| compound | symmetry | system | functional | result |
|---|---|---|---|---|
| PbZrO3 | Amm2 | -1.5% uniaxial strain along [010] | PET-OMat-S (machine-learned potential) | strain energy 1.726 meV atom⁻¹; uniaxial stress (tension positive) -2.434 GPa |
| BiAlO3 | R3m, #160 | +1.2% biaxial strain in the (0001) plane | DFT (PBEsol) | volume 11.3 Å³/atom |